SnC in P63mc was studied in r²SCAN, where its volume equals 16.1 Å³ per atom. Al6N5As in P3m1 was studied in SevenNet-0 (machine-learned potential) (remark: doubtful: it relaxed to a cell whose proportions differ from the given one's by over 8%), where its volume equals 12.0 Å³ per atom. LiNbO3-type ZnSnO3 in R3c was studied in rigid-ion Morse (force field), where its volume equals 11.0 Å³ per atom. cubic Mg-Nb compound MgNb3 in Pm-3n ((001) plane strained biaxially by -1%) was studied in GGA-PBEsol, where its volume equals 17.8 Å³ per atom. Within PET-OMat-S (machine-learned potential), rhombohedral ordered AlP0.5As0.5 in R3m ((0001) plane strained biaxially by +2.4%) is found to have a volume of 23.0 Å³ per atom. Within GGA-PBE, rhombohedral lithium zirconium tungsten oxide Li2ZrWO6 in R3 is found to have a volume of 11.0 Å³ per atom. Sn5S2Se2Te in Imm2 was studied in GGA-PBEsol, where its volume equals 26.2 Å³ per atom. Cd3PbS4 in Amm2 was studied in PET-OMat-S (machine-learned potential), where its volume equals 28.5 Å³ per atom.